DFT results

Calculations on Na3As (Pm-3m) with WC yield a K_0 of 12 GPa. As measured, Na3As (β) has a bulk modulus of 35.4 GPa.

Calculations on CaLa₂Hg₃ (No. 123) with LDA yield a volume of 27 Å³/atom.

With HSE06, we obtain for ScIr2CuB2 (Cmmm) (remark: without LO-TO splitting) an ω_max(Γ) of 635 1/cm.

With PBEsol, we obtain for ScGaN₂ (No. 160) a lowest q = 0 optical phonon frequency ν_opt (minus sign if imaginary) of 73.47 1/cm, a relative permittivity ε_r (electronic contribution, averaged over directions) of 6.671, a direction-averaged n(0) of 2.583 and a birefringence (n_e − n_o) of -0.070.